Compound  System  Functional  Remark  Result
bare TiN(100)  reaction [C6H13S]* + MoCl5 → Cl* + [C6H13S]MoCl4 at a full inhibitor layer of hexanethiol (bound by HexSH → C6H13S* + ½ H2; 5.6 per nm²), less one molecule per cell,, 1.78 nm² cell, gas at 10 Pa  transition-state theory on r²SCAN+rVV10  not checked against measurements; from a constrained structure, not a true saddle; the adsorbed precursor is ionized, so this holds only at about one per cell; the products lie above the transition state; with estimated vibrations  log₁₀ of the Arrhenius prefactor for the surface reaction starting from the adsorbed state, in s⁻¹, at 400 °C 11.3; log10[k(400 °C)/s⁻¹] for the adsorbed precursor state reacting 8.3
bare W(110)  reaction [C4H7O]* + Ru(tmm)(CO)3 → [C4H7O]Ru(tmm)(CO)2* + CO (Ru(tmm)(CO)3 = tricarbonyl(trimethylenemethane)ruthenium) at a full inhibitor layer of butanal (bound by butanal → C4H7O* + ½ H2; 4.0 per nm²), less one molecule per cell,, 1.48 nm² cell, gas at 10 Pa  transition-state theory on r²SCAN+rVV10  not checked against measurements; from a constrained structure, not a true saddle; with estimated vibrations  log₁₀ of the Arrhenius prefactor for the surface reaction starting from the adsorbed state, in s⁻¹, at 250 °C 13.1; log10[k(250 °C)/s⁻¹] for the adsorbed precursor state reacting 5.8
amorphous Si3N4 surface with 4.3 NH2 nm⁻² and 4.3 NH nm⁻²  reaction N-[C3H7Cl2Si]* + Ru(EtCp)2 → N-Ru(EtCp)* + [C3H7Cl2Si]EtCp (Ru(EtCp)2 = bis(ethylcyclopentadienyl)ruthenium) at a full inhibitor layer of trichloro(propyl)silane (bound by Si(nPr)Cl3 + H* → SiC3H7Cl2* + HCl; 2.6 per nm²), 1.16 nm² cell, gas at 10 Pa  transition-state theory on r²SCAN+rVV10  not checked against measurements; from a constrained structure, not a true saddle; its edge-sharing tetrahedra may be unusually reactive; one patch of a glass that a learned potential made; the slab has a lower form; with estimated vibrations  log₁₀ of the Arrhenius prefactor for the surface reaction starting from the adsorbed state, in s⁻¹, at 250 °C 12.9; log10[k(250 °C)/s⁻¹] for the adsorbed precursor state reacting -46.8
bare Ru(0001)  reaction MoO2Cl2 → MoOCl2* + O* at a full inhibitor layer of pyridine (bound by pyridine → pyridine*; 2.5 per nm²), 1.57 nm² cell, gas at 10 Pa  transition-state theory on r²SCAN+rVV10  not checked against measurements; with estimated vibrations  log₁₀ of the Arrhenius prefactor for the surface reaction starting from the adsorbed state, in s⁻¹, at 400 °C 13.2; log10[k(400 °C)/s⁻¹] for the adsorbed precursor state reacting -2.4
a-SiO2 slab with 4.1 surface OH per nm²  reaction [C5H15N2Si]* + Ru(tmm)(CO)3 → [C5H15N2Si]Ru(tmm)(CO)2* + CO (Ru(tmm)(CO)3 = tricarbonyl(trimethylenemethane)ruthenium) at a full inhibitor layer of tris(dimethylamino)(methyl)silane (bound by SiMe(NMe2)3 + H* → SiC5H15N2* + C2H7N; 1.4 per nm²), less one molecule per cell,, 1.45 nm² cell, gas at 10 Pa  transition-state theory on r²SCAN+rVV10  not checked against measurements; an unconfirmed saddle; one patch of a glass that a learned potential made; the slab has a lower form; with estimated vibrations  log₁₀ of the Arrhenius prefactor for the surface reaction starting from the adsorbed state, in s⁻¹, at 250 °C 12.3; log10[k(250 °C)/s⁻¹] for the adsorbed precursor state reacting -11.8
clean (111) facet of Cu  reaction SiH2I2 → SiHI2* + H*, 0.88 nm² cell, gas at 10 Pa  transition-state theory on r²SCAN+rVV10  this method missed its lab check on sticking probabilities; the adsorbed molecule has a nearly broken bond; with estimated vibrations  log₁₀ of the Arrhenius prefactor for the surface reaction starting from the adsorbed state, in s⁻¹, at 250 °C 13.4; log10[k(250 °C)/s⁻¹] for the adsorbed precursor state reacting 1.5
clean (110) facet of Mo  reaction GaCl3 → GaCl2* + Cl* at a full inhibitor layer of aniline (bound by aniline → C6H6N* + ½ H2; 2.6 per nm²), less one molecule per cell,, 1.54 nm² cell, gas at 10 Pa  transition-state theory on r²SCAN+rVV10  not checked against measurements; from a constrained structure, not a true saddle; the top may be a constrained point on the way into the layer; with estimated vibrations  log₁₀ of the Arrhenius prefactor for the surface reaction starting from the adsorbed state, in s⁻¹, at 250 °C 13.5; log10[k(250 °C)/s⁻¹] for the adsorbed precursor state reacting 2.5
amorphous HfO2 with 6.7 OH per nm²  reaction O-[C5H13O2Si]* + Hf(MeCp)2Me(OMe) → O-Hf(MeCp)2(OMe)* + [C5H13O2Si]Me* (Hf(MeCp)2Me(OMe) = methoxo(methyl)bis(methylcyclopentadienyl)hafnium) at a full inhibitor layer of trimethoxy(propyl)silane (bound by Si(nPr)(OMe)3 + H* → SiC5H13O2* + CH4O; 2.5 per nm²), less one molecule per cell,, 1.19 nm² cell, gas at 10 Pa  transition-state theory on r²SCAN+rVV10  not checked against measurements; a spectator ligand has slipped on or left its metal; an unconfirmed saddle; one patch of a glass that a learned potential made; with estimated vibrations  log₁₀ of the Arrhenius prefactor for the surface reaction starting from the adsorbed state, in s⁻¹, at 250 °C 10.8; log10[k(250 °C)/s⁻¹] for the adsorbed precursor state reacting -9.5
hydroxylated monoclinic ZrO2(-111), with 4.5 bridging OH per nm²  reaction Ru(EtCp)(NC4H4) → Ru(NC4H4)* + EtCp* (Ru(EtCp)(NC4H4) = (ethylcyclopentadienyl)(pyrrolyl)ruthenium), 1.33 nm² cell, gas at 10 Pa  transition-state theory on r²SCAN+rVV10  this method missed its lab check on sticking probabilities; with estimated vibrations  log₁₀ of the Arrhenius prefactor for the surface reaction starting from the adsorbed state, in s⁻¹, at 250 °C 14.1; log10[k(250 °C)/s⁻¹] for the adsorbed precursor state reacting -14.2
Cu2O(100) with bridging OH at an areal density of 5.6/nm², standing in for copper's native oxide  reaction H2 → H* + H*, 1.43 nm² cell, gas at 10 Pa  transition-state theory on r²SCAN+rVV10  this method missed its lab check on barriers; a higher saddle may lie on the way; a lower path may exist; with estimated vibrations  log₁₀ of the Arrhenius prefactor for the surface reaction starting from the adsorbed state, in s⁻¹, at 250 °C 9.6; log10[k(250 °C)/s⁻¹] for the adsorbed precursor state reacting -2.6
a-Al2O3 slab with 7.2 surface OH per nm²  reaction Mo(cht)(CO)3 → Mo(cht)(CO)2* + CO (Mo(cht)(CO)3 = tricarbonyl(cycloheptatriene)molybdenum) at a full inhibitor layer of butylphosphonic acid (bound by BuPO3H2 + OH* → PC4H10O3* + H2O; 5.4 per nm²), 1.11 nm² cell, gas at 10 Pa  transition-state theory on r²SCAN+rVV10  not checked against measurements; from a constrained structure, not a true saddle; one patch of a glass that a learned potential made; the reference layer relaxed to a lower form; the slab has a lower form; with estimated vibrations  log₁₀ of the Arrhenius prefactor for the surface reaction starting from the adsorbed state, in s⁻¹, at 250 °C 11.8; log10[k(250 °C)/s⁻¹] for the adsorbed precursor state reacting -117.8
bare TiSi2(001) in the C54 phase  reaction MoO2Cl2 → MoO2Cl* + Cl* at a full inhibitor layer of acetic acid (bound by AcOH → C2H3O2* + H*; 3.2 per nm²), less one molecule per cell,, 1.57 nm² cell, gas at 10 Pa  transition-state theory on r²SCAN+rVV10  not checked against measurements; the slab has a lower form; with estimated vibrations  log₁₀ of the Arrhenius prefactor for the surface reaction starting from the adsorbed state, in s⁻¹, at 400 °C 13.2; log10[k(400 °C)/s⁻¹] for the adsorbed precursor state reacting 12.7